Compound & Case & Theory & Remark & Defect level E(0/-1) − Ev, hydrostatic strain with ΔV/V₀ = -1.5% [eV] & Defect level E(0/-1) − Ev, hydrostatic strain with ΔV/V₀ = +1.5% [eV] & (0/-1) charge transition level above the VBM at -2% biaxial strain in the (001) plane [eV] & (0/-1) charge transition level above the VBM at +2% biaxial strain in the (001) plane [eV] & Defect level E(0/-1) − Ev in the most stable orientation, uniaxially stressed along [100] to -1% strain [eV] & Defect level E(0/-1) − Ev in the most stable orientation, uniaxially stressed along [100] to +1% strain [eV] \\
\hline
4H-SiC & boron at the carbon position complexed with boron at the silicon position, most stable geometry for each charge state & hybrid DFT (HSE06) & not checked against measurements & 1.431 & 1.483 & 1.336 & 1.445 & 1.379 & 1.428 \\